First-principles data

Formula & Symmetry & System & Theory & Remark & Isotropic ¹¹⁵In hyperfine coupling a [MHz] & Axial ¹¹⁵In hyperfine coupling b (A∥ = a + 2b) [MHz] \\
\hline
bixbyite indium oxide & Ia-3 & Al-on-In substitution paired with a Mo-on-In substitution, charge +2, spin 1/2, on the In site with 6 O at a mean 2.18 Å and the In site with 6 O at a mean 2.19 Å, about C1 symmetry, nucleus: In with 6 O at 2.15 to 2.42 Å, 3.43 Å from the atom with the most spin & DD-PBE0 on HSE06 geometries & rough, as it's sensitive to the k-mesh; the isotropic part lacks core polarization & 46.0 & 0.92 \\